DFT results

GaN, substitutional W on the Ga site, charge +1, spin 1, about C3v symmetry, nucleus: Ga with 4 N at 1.93 to 1.98 Å, 3.24 Å from the atom with the most spin, mean of 6 alike by DD-PBE0 on HSE06 geometries => ⁶⁹Ga quadrupole coupling constant 13.7 MHz, net unpaired spin inside the atomic Voronoi polyhedron 0.015 electrons
monoclinic Ga₂O₃, substitutional Mo on the Ga site, charge 0, spin 3/2, on the Ga site with 6 O at a mean 2.00 Å, about Cs symmetry, nucleus: Ga with 4 O at 1.82 to 1.86 Å, 3.4 Å from the atom with the most spin, mean of 2 alike by DD-PBE0 on HSE06 geometries => ⁶⁹Ga quadrupole coupling constant 18.6 MHz, net unpaired spin inside the atomic Voronoi polyhedron 0.004 electrons